Simulation summary

r2SCAN+rVV10 run on amorphous Ti54Nb40Hf6 oxide (remark: a learned potential made the glass) finished: volumetric mass density = 4.550 g/cc, Young's modulus E = 104.265 GPa, average cation coordination = 5.758, average bond length = 1.966 Å, per-atom formation energy = -3.118 eV atom⁻¹
r2SCAN+rVV10 run on amorphous Ti63Ta24La13 oxide (remark: a learned potential made the glass) finished: density d = 5.51 g/cc
r2SCAN+rVV10 run on amorphous Hf60Zr40 oxide (remark: a learned potential made the glass) finished: volumetric mass density = 7.934 g/cc, Young's modulus E = 153.623 GPa, average cation coordination = 6.515, average bond length = 2.119 Å, per-atom formation energy = -3.702 eV atom⁻¹
r2SCAN+rVV10 run on amorphous La13.7Sc8.9Ti8.5Zr5.9O62.9 (remark: a learned potential made the glass) finished: density d = 5.19 g/cc